{"compound": "tetragonal Ti3Pt2Al", "space_group": "P4/mmm", "method": "PET-OMat-S (machine-learned potential)", "lowest optical phonon frequency at Γ (imaginary shown as negative) [1/cm]": 63.15}
{"compound": "tetragonal Pb2CuO2F2", "space_group": "I4/mmm", "method": "DFT-PBEsol", "lowest optical phonon frequency at Γ (imaginary shown as negative) [1/cm]": -42.93}